Simulation summary

1. gaseous In(EtCp)Me, name: (ethylcyclopentadienyl)(methyl)indium: ωB97M-V without VV10//ωB97X-D3(BJ) (remark: not checked against measurements) mean static electronic polarizability 21.6 Å³
2. gaseous PtOF2, name: difluorooxoplatinum: ωB97M-V without VV10//ωB97X-D3(BJ) (remark: not checked against measurements) mean static electronic polarizability 5.89 Å³
3. gaseous As(tBu), name: (tert-butyl)arsenic: ωB97M-V without VV10//ωB97X-D3(BJ) (remark: not checked against measurements) mean static electronic polarizability 12.5 Å³
4. gaseous SeCl(OMe), name: chloro(methoxo)selenium: ωB97M-V without VV10//ωB97X-D3(BJ) (remark: not checked against measurements) mean static electronic polarizability 9.06 Å³
5. gaseous CH3, name: methyl radical: ωB97M-V without VV10//ωB97X-D3(BJ) (remark: not checked against measurements) mean static electronic polarizability 2.44 Å³
6. gaseous Zn(tBu), name: (tert-butyl)zinc: ωB97M-V without VV10//ωB97X-D3(BJ) (remark: not checked against measurements) mean static electronic polarizability 14.8 Å³
7. gaseous IrCp, name: (cyclopentadienyl)iridium: ωB97M-V without VV10//ωB97X-D3(BJ) (remark: not checked against measurements) mean static electronic polarizability 15.4 Å³
8. gaseous Ir(SiH3), name: (silyl)iridium: ωB97M-V without VV10//ωB97X-D3(BJ) (remark: not checked against measurements) mean static electronic polarizability 10.5 Å³
9. gaseous IF2, name: iodine difluoride: ωB97M-V without VV10//ωB97X-D3(BJ) (remark: not checked against measurements) mean static electronic polarizability 5.59 Å³
10. gaseous MoClBr, name: bromochloromolybdenum: ωB97M-V without VV10//ωB97X-D3(BJ) (remark: not checked against measurements) mean static electronic polarizability 11.9 Å³
11. gaseous GeH3(NH2), name: aminogermane: ωB97M-V without VV10//ωB97X-D3(BJ) (remark: not checked against measurements) mean static electronic polarizability 6.35 Å³
12. gaseous Se(NH2)(NEtMe), name: amido(ethylmethylamido)selenium: ωB97M-V without VV10//ωB97X-D3(BJ) (remark: not checked against measurements) mean static electronic polarizability 12.7 Å³
13. gaseous IrI(CO)2, name: dicarbonyliodoiridium: ωB97M-V without VV10//ωB97X-D3(BJ) (remark: not checked against measurements) mean static electronic polarizability 15.6 Å³
14. gaseous TaCl5(NHMe2), name: pentachloro(dimethylamine)tantalum: ωB97M-V without VV10//ωB97X-D3(BJ) (remark: not checked against measurements) mean static electronic polarizability 22.5 Å³
15. gaseous IrO(OH), name: hydroxooxoiridium: ωB97M-V without VV10//ωB97X-D3(BJ) (remark: not checked against measurements) mean static electronic polarizability 6.74 Å³
16. gaseous Mo(CO)5(CNMe), name: pentacarbonyl(methyl isocyanide)molybdenum: ωB97M-V without VV10//ωB97X-D3(BJ) (remark: not checked against measurements) mean static electronic polarizability 24.5 Å³
17. gaseous n-C3F7, name: heptafluoropropyl radical: ωB97M-V without VV10//ωB97X-D3(BJ) (remark: not checked against measurements) mean static electronic polarizability 6.63 Å³
18. gaseous GeClBr3, name: tribromochlorogermane: ωB97M-V without VV10//ωB97X-D3(BJ) (remark: not checked against measurements) mean static electronic polarizability 16.1 Å³
19. gaseous HfCl4(NH3), name: amminetetrachlorohafnium: ωB97M-V without VV10//ωB97X-D3(BJ) (remark: not checked against measurements) mean static electronic polarizability 15.9 Å³
20. gaseous As(NH2)3, name: triaminoarsine: ωB97M-V without VV10//ωB97X-D3(BJ) (remark: not checked against measurements) mean static electronic polarizability 9.14 Å³
21. gaseous AsHF2, name: difluoroarsine: ωB97M-V without VV10//ωB97X-D3(BJ) (remark: not checked against measurements) mean static electronic polarizability 4.63 Å³
22. gaseous RhH, name: rhodium monohydride: ωB97M-V without VV10//ωB97X-D3(BJ) (remark: not checked against measurements) mean static electronic polarizability 5.98 Å³
23. gaseous SiH2(SMe2), name: (dimethyl sulfide)dihydridosilicon: ωB97M-V without VV10//ωB97X-D3(BJ) (remark: not checked against measurements) mean static electronic polarizability 13.2 Å³
24. gaseous SiMe2(OH), name: hydroxodimethylsilicon: ωB97M-V without VV10//ωB97X-D3(BJ) (remark: not checked against measurements) mean static electronic polarizability 9.41 Å³